First-principles data

formula & case & method & remark & polarisation switching barrier [meV per formula unit] & energy of the switched state relative to the initial state, with the dopant sites unchanged [meV per formula unit] & spontaneous polarisation along c, taken as half the switched charge [μC/cm²] \\
\hline
wurtzite Al₀.₆₇Sc₀.₃₃N doped with 8.33% La on the cation sites & unstressed, one Al₂₈Sc₁₆La₄N₄₈ SQS, uniform polarity inversion across the flat-layer hexagonal state & r2SCAN & not checked against measurements & 159.4 & 10.6 & 104.7 \\
polar o-phase of Hf₀.₅Zr₀.₅O₂ (space group Pca2_1) doped with Mo at 12.5% of cation sites and charge-balanced by vacancies on 6.25% of cation sites & cell relaxed to zero stress, single Zr₁₄Hf₁₂Mo₄O₆₄ SQS, all units switched together via the tetragonal structure & PBEsol & not checked against measurements; the tetragonal structure is distorted & 59.5 & 19.8 & 36.3 \\